Calculations on a Be-on-Ga substitution (BeGa) in alpha-Ga2O3 in R-3c, rhombohedral with r2SCAN meta-GGA yield a number of singly occupied orbitals in the +3 charge state of 0.0, a number of singly occupied orbitals in the +2 charge state of 1, a number of singly occupied orbitals in the +1 charge state of 0.0, a number of singly occupied orbitals in the -1 charge state of 0.0 and a m_loc(Be), q = +2, PAW-sphere projection of 0.00 μ_B.
Calculations on the Ga-vacancy pair (GaAl–VO) in sapphire (Al2O3) (charge +1, spin 1/2, about C1 symmetry, nucleus: O with 3 Al at 1.85 to 1.98 Å and 1 Ga at 2.03 Å, 2.03 Å from the atom with the most spin) with PBEsol on HSE06 geometries (remark: this charge is never the stable one) yield an isotropic ¹⁷O hyperfine constant A_iso of -20.8 MHz, a ¹⁷O anisotropic HFCC A_aniso (A∥ = A_iso + 2A_aniso) of -7.93 MHz, a ¹⁷O quadrupole coupling constant of 1.88 MHz and a spin-up minus spin-down electron count in the atom's Voronoi cell of 0.053 electrons.
With r2SCAN meta-GGA, we obtain for the polar Pca2₁ phase of Hf0.5Zr0.5O2 with 6.25 cat.% Al and Cl on 3.12% of anion sites (no applied stress, random alloy modelled by one Hf15Zr15Al2O62Cl2 SQS, single-domain, axis convention: 1 the longest axis, 3 parallel to P on the fluorite-referenced branch) (remark: not checked against measurements) an elastic constant C11 of 256 GPa, an elastic constant C22 of 370 GPa, an elastic constant C33 of 368 GPa, an elastic constant C23 of 119 GPa, an elastic constant C13 of 61 GPa and an elastic constant C12 of 100 GPa.
Calculations on an O atom (bonded to 1 In, 1 Ga and 1 Zn; 2.68 Å from the defect) at interstitial H (charge -1; as H on metal; nearest metals In at 1.9 Å, In at 1.9 Å, Zn at 2.3 Å, In at 2.7 Å and Ga at 3.3 Å) in amorphous mixed oxide of indium, gallium and zinc in the atomic proportions 3:2:1 with r2SCAN meta-GGA (remark: not checked against measurements; a learned potential made the glass; usually not the lowest form at this charge; without the cell's charged background, about 0.2 eV higher per unit of positive charge; with the core hole its sign may differ) yield an O 1s XPS binding energy shift (initial-state approximation) referenced to the mean of all O sites in the defect-free film of -0.23 eV and an initial-state ΔBE(O 1s) vs. the same atom without the defect of 0.00 eV.
Calculations on the reaction NiCp(NO)* → Ni(Cp)* + NO* on Si-terminated NiSi2(111) precovered with 7.8 Cl per nm² (A = 1.15 nm²) with harmonic transition-state theory on r2SCAN+rVV10//rev-vdW-DF2 (remark: the same calculation in rev-vdW-DF2 missed its lab check on clean surfaces' barriers; the surface itself rearranges; the layer rearranges into a higher form than its reference, and a lower one may exist; any barrier to entering the layer is left out; only an estimate, as no saddle converged; may be too fast, as any rise to the separated fragments isn't counted) yield a log10 of the probability of reaction per impinging gas molecule at 300 °C, provided the layer does not block it of -10.1.
Calculations on NiCp(NO) adsorbed on Ni/Si-terminated NiSi(111) precovered with 4.3 I per nm² (A = 1.16 nm²) with RPBE//rev-vdW-DF2 (remark: the same calculation in rev-vdW-DF2 missed its lab check on clean surfaces; the layer rearranges into a higher form than its reference, and a lower one may exist) yield a ΔE_ads (negative for stable adsorption) of 0.03 eV and an E_ads − E_ads(clean surface), positive if weaker of 1.36 eV.
Calculations on Ni on Hf's site in HfSiO4 in I41/amd (charge 0, spin 1, about C1 symmetry, nucleus: O with 1 Si at 1.61 Å, 1 Ni at 2.02 Å and 1 Hf at 2.08 Å, 2.02 Å from the atom with the most spin) with r2SCAN on HSE06 geometries yield a ¹⁷O quadrupole coupling constant of -2.92 MHz and a spin-up minus spin-down electron count in the atom's Voronoi cell of 0.064 electrons.
Calculations on the reaction Ni(iPr-amd)2* → Ni(iPr-amd)* + iPr-amd* on Al/Ni-terminated NiAl(110) precovered with 12.2 Al per nm² (1.64 nm² cell, iPr-amd: N,N'-diisopropylacetamidinate) with harmonic transition-state theory on RPBE//rev-vdW-DF2 (remark: the saddle has no imaginary mode on a rigid slab; the surface itself rearranges; may be too fast, as any rise to the separated fragments isn't counted) yield a log10 of the reaction probability per incident gas molecule at 300 °C of -6.6.
Calculations on an O atom (bonded to 2 Si at 1.67 Å with an angle of 164°; 2.7 Å from the defect's centre; 2.8 Å into the amorphous SiO2 from the Si/SiO2 interface at the channel's lower face) at interstitial H (charge +1; 2.8 Å into the amorphous SiO2 from the SiO2/Hf0.5Zr0.5O2 interface nearest the channel's lower face) in a stack of Si(001)/SiO2/Hf0.5Zr0.5O2 stack with HSE06 hybrid DFT (remark: one small model of the interface) yield an O IAO charge (ground state) of -0.90 e.
Calculations on a free-standing 1.13 nm thick (11-20) film of MoP in P-6m2, hexagonal (7 layers of atoms, upper face decorated with ordered hydrogen adatoms (5.6 nm⁻²), J ∥ [1-100], T = 300 K) with RPBE on rescaled r2SCAN geometries (remark: not checked against measurements; functionals differ widely on its moments) yield a ballistic conductance per width G/W at -0.2 eV relative to the Fermi level of 3.86 G₀/nm, a ballistic conductance per width G/W at -0.1 eV relative to the Fermi level of 3.58 G₀/nm, a ballistic conductance per width G/W at +0.1 eV relative to the Fermi level of 3.70 G₀/nm and a ballistic conductance per width G/W at +0.2 eV relative to the Fermi level of 3.61 G₀/nm.
With rev-vdW-DF2, we obtain for the surface reaction AlH2(CH3)* → AlH(CH3)* + H* over θ-CuAl2(101) (Al/Cu termination) a length of the breaking Al-H bond in the transition state of 2.51 Å, an imaginary frequency of the transition state (magnitude, rigid slab) of 30 1/cm, a Bader charge on the adsorbate in the transition state (net) of -0.32 e and an E_ZPE(TS) − E_ZPE(IS) of -0.05 eV.
With r2SCAN meta-GGA, we obtain for Au on N's site in TaN in P-6m2 a Bader charge on Au of -1.15 e, a local magnetic moment on Au of 0.18 μ_B, an Ω_rel of 19.4 Å³, a shortest gold-tantalum distance of 2.43 Å and a shortest gold-nitrogen distance of 2.97 Å.
With HSE06 hybrid DFT, we obtain for a Ga atom (bonded to 3 N at 1.90 to 1.96 Å and 1 F at 1.99 Å; bonded to the added F; 0.9 Å into the Al0.25Ga0.75N from the interface at the metal face (0001) of Al0.25Ga0.75N) at a Ga dangling bond (backed by three N) with added F (charge 0; 0.2 Å into the Al0.25Ga0.75N from the interface at the metal face (0001) of Al0.25Ga0.75N) in a stack of SiO2 on the polar faces of Al0.25Ga0.75N (remark: one small model of the interface) a Ga IAO charge (ground state) of 1.02 e.
With r2SCAN+rVV10//rev-vdW-DF2, we obtain for atomic C adlayer on Al-terminated Ni2Al3(10-11) (A = 1.21 nm²) (remark: not checked against measurements; the surface itself rearranges) an E_form per adsorbate (mean, 9.9 nm⁻², reference states CH4(g), H2(g)) of 2.09 eV and an E_form per adsorbate (mean, 12.4 nm⁻², reference states CH4(g), H2(g)) of 2.39 eV.
Calculations on the aqueous conversion of [CeO(C2H5NO2)(H2O)5]²⁺ (pentagonal bipyramidal, singlet, ligand bound by 1 carboxyl O, protonated at amine N) to [Ce(C2H5NO2)(OH)2(H2O)4]²⁺ (dodecahedral, singlet, ligand bound by 2 carboxyl O, protonated at amine N) (balanced by liquid water; ligand, in any protonation state: glycinate) with ωB97M-V/SMD//B3LYP-D4 with no outer waters (remark: not checked against measurements) yield a standard free energy change ΔG° at 25 °C of 6.8 kJ mol⁻¹.
Calculations on an intermediate of the gas-phase insertion WF6 + SiHCl → W(SiHClF)F5 (singlet, with both the old and the new bonds, off the path) with r2SCAN-D4//ωB97X-D3(BJ) (remark: not checked against measurements) yield a ΔH(298 K) relative to separated reactants of -56.6 kJ mol⁻¹.
With LAK on r2SCAN geometries, we obtain for an H atom (of a hydroxyl; nearest O at 0.979 and 2.01 Å; its O has Ga at 2.04 Å (which has 5 O), Zn at 2.08 Å (4 O)) at interstitial H (charge +1; as a hydroxyl; nearest metals Ga at 2.4 Å, Zn at 2.5 Å, Zn at 2.6 Å, Zn at 2.8 Å and Ga at 2.9 Å) in a-GaZnO (Ga:Zn = 1:2) (remark: such values missed their lab check, which had only other elements; a learned potential made the glass; includes a lasting rearrangement of the glass) a ²H QCC (C_Q) of 0.253 MHz and an EFG asymmetry parameter η of 0.07.
With LAK on r2SCAN geometries, we obtain for a Zn atom (bonded to 4 O; 3.70 Å from the defect) at an O vacancy (charge 0; the missing O was bonded to 2 Ga and 2 Zn; nearest metals Ga at 1.5 Å, Ga at 1.6 Å, Zn at 2.5 Å, Zn at 2.8 Å and Zn at 3.3 Å) in amorphous mixed oxide of indium, gallium and zinc in the atomic proportions 1:1:4 (remark: such values missed their lab check; a learned potential made the glass; includes a lasting rearrangement of the glass) a ⁶⁷Zn NMR quadrupolar coupling parameter C_Q of 14.9 MHz.
With r2SCAN on HSE06 geometries, we obtain for a Be interstitial defect (Be(i)) in Si-I (charge +1, spin 1/2, about D3d symmetry, nucleus: Si with 4 Si at 2.35 to 2.36 Å, 5.24 Å from the atom with the most spin, mean of 12 alike) a spin-up minus spin-down electron count in the atom's Voronoi cell of 0.008 electrons.
With TASK, we obtain for a Si dangling bond (backed by three N) with As in place of the Si near the interface of Si3N4 on the polar faces of GaN (1.0 Å into the amorphous Si3N4 from interface 2, the N face, (000-1), of GaN against Si3N4) (remark: one site in one model; a metastable level in HSE06; the same calculation in HSE06 missed its lab check) a trap energy ET − EV for the 0/-1 transition, with respect to the GaN valence band of 3.11 eV.
With r2SCAN with HSE06 band edges, we obtain for a N interstitial defect (N(i)) in Aurivillius-phase SrBi2Ta2O9 in Cmc2_1, orthorhombic (remark: a lower state may be missing) a q_max (stable charge states) of 5 e and a lowest thermodynamically stable charge state of -3 e.
With r2SCAN meta-GGA, we obtain for a N-on-O substitution (NO) in HfZrO4 in Pc, monoclinic (O position, neighbour shell 2 Hf + 2 Zr averaging 2.19 Å, spin moment 1 μB at q = 0, 0 μB at q = -1, metastable at q = 0) (remark: one charge is never the lowest (negative U); the host also self-traps holes; such energies were too low in their lab check) a vertical photoionization energy for hole emission from charge state 0 of 2.01 eV.
Calculations on an O vacancy with added 2 H near the interface of HfO2/SiO2 on Si0.75Ge0.25(001) strained to Si (0.9 Å into the amorphous SiO2 from interface 1, the upper (001) face of Si0.75Ge0.25 against SiO2) with r2SCAN meta-GGA (remark: one site in one model; this method missed its lab check) yield a Si–H interatomic distance, q = 0 of 1.468 Å, a harmonic Si-H stretch wavenumber, charge state 0 of 2287 1/cm, an anharmonic Si-H stretch wavenumber, charge state 0 of 2220 1/cm, a harmonic Si-D stretching-mode wavenumber in the 0 charge state of 1645 1/cm and an anharmonic stretch wavenumber of the Si-D bond, charge 0 of 1610 1/cm.
Calculations on the Li-Sc pair (LiGa–ScGa) in wurtzite GaN (charge 0, spin 1, about Cs symmetry, nucleus: N with 3 Ga at 1.94 to 1.96 Å and 1 Li at 2.22 Å, with the most spin, mean of 2 alike) with r2SCAN on HSE06 geometries yield a ¹⁴N quadrupole coupling constant e²qQ/h of 3.22 MHz and a spin-up minus spin-down electron count in the atom's Voronoi cell of 0.652 electrons.
With HSE06-D3(BJ)//r2SCAN+rVV10, we obtain for the reaction O-Co(C5H5)* + H2 → O-CoH* + CpH (co-reactant's ligand exchange; following O-H* + CoCp2 → O-Co(C5H5)* + CpH; the grafted Co is bonded to one O and one OH of the surface) on hydroxylated α-cristobalite SiO2(101) with 4.9 single silanols per nm² (surface supercell of 1.63 nm²) (remark: not checked against measurements; the reference surface isn't in its lowest form) a ΔE_des of the gaseous product of 0.46 eV.
With r2SCAN meta-GGA, we obtain for an O atom (bonded to 3 In; 3.58 Å from the defect) at interstitial H (charge -1; as a hydroxyl; nearest metals Ga at 2.4 Å, In at 2.5 Å, In at 2.7 Å, In at 2.9 Å and In at 3.0 Å) in a-InGaO (In:Ga = 2:1) (remark: not checked against measurements; a learned potential made the glass; the structure isn't a minimum in HSE06; it may ionize in a larger cell; metals trap two of the electrons, and in HSE06 such forms are almost never as stable as charge +1; without the cell's charged background, about 0.2 eV higher per unit of positive charge; with the core hole its sign may differ) an O 1s XPS binding energy shift (initial-state approximation) referenced to the mean of all O sites in the defect-free film of -0.09 eV and an initial-state ΔBE(O 1s) vs. the same atom without the defect of 0.18 eV.
With PBEsol on r2SCAN geometries, we obtain for Rh on Si's site in Ni2Si in Pnma (remark: not checked against measurements) a dissolution energy of Rh with elemental bulk Rh and Si as reference states of 2.50 eV.
Calculations on vacancy-mediated Sn diffusion in MoC in P-6m2, hexagonal (replacing molybdenum, with a molybdenum-site vacancy as its partner) with r2SCAN meta-GGA yield a Bader charge on Sn in the most stable configuration of 0.85 e, a local magnetic moment on Sn in the most stable configuration of 0 μ_B, a ΔV_rel (ground state) of 0.4 Å³, a shortest Sn–C interatomic distance in the most stable configuration of 2.32 Å and a shortest Sn–Mo interatomic distance in the most stable configuration of 2.77 Å.
With CCSD(T)//ωB97X-D3(BJ), we obtain for the gas-phase dissociative electron attachment e⁻ + Ga(SiMe3)Cl2 → GaCl2⁻ + SiMe3 (remark: not checked against measurements) a 0 K thermochemical limit for the reaction of 0.10 eV.
With harmonic transition-state theory on RPBE//rev-vdW-DF2, we obtain for the reaction SiIN(C(CH3)(NCH(CH3)2))(CH(CH3)2)* → SiN(C(CH3)(NCH(CH3)2))(CH(CH3)2)* + I* on Co/Si-terminated CoSi2(110) (remark: the barrier may be too low, as DFT didn't follow the whole path) a log10 of the forward rate constant in s⁻¹ at 200 °C of 9.2, a log10 of the forward rate constant in s⁻¹ at 300 °C of 9.9, a log10 of the forward rate constant in s⁻¹ at 400 °C of 10.3 and a base-10 logarithm of the per-site reverse rate constant in s⁻¹ at 300 °C and unit coverages of -0.8.
With rev-vdW-DF2 with spin-orbit coupling, we obtain for a parallel bilayer of MgCl2 on PtS2 in AbC BcA stacking (sites lettered from the bottom, anions in capitals, strained to a common lattice) (remark: not checked against measurements) a VBM relative to the vacuum level above (at 0.30 of the way from Γ to K) of -6.326 eV, a fraction of the VBM state localized on layer 1 from the bottom of 97 %, a fraction of the VBM state localized on layer 2 from the bottom of 3 %, a conduction-band minimum E_CBM at fractional position 0.46 along Γ→M, with the vacuum level above set to zero of -4.671 eV, a wavefunction weight on layer 1 from the bottom at the conduction band edge Ec of 99 % and a wavefunction weight on layer 2 from the bottom at the conduction band edge Ec of 1 %.
With HSE06 on r2SCAN geometries, we obtain for an In atom (bonded to 5 O at 2.07 to 2.23 Å) in amorphous-phase In2O3 (defect-free, melt-quenched sample 6) (remark: such values missed their lab check, which had only other elements; a learned potential made the glass; the sign means little, as η is near 1) an indium-115 quadrupolar coupling C_Q of 239 MHz.